- bare TiN(100) vs. a-SiO$_2$, σ(OH) = 4.1 nm⁻², initial uptake of WF6 after the inhibitor acetic acid (100 Pa; a layer with a one-molecule gap in each cell wherever it stays), P$_{prec}$ = 10 Pa: transition-state theory on r2SCAN+rVV10 (no better than guessing on published processes) (remark: this method missed its lab check on sticking probabilities; first steps on ideal surfaces, not a film's selectivity; one patch of a glass that a learned potential made; the slab has a lower form; this approach missed its lab check on selectivity; uptake on TiN(100) is rough) lg of the uptake rate on TiN(100) relative to that on SiO$_2$, at 250 °C 7.8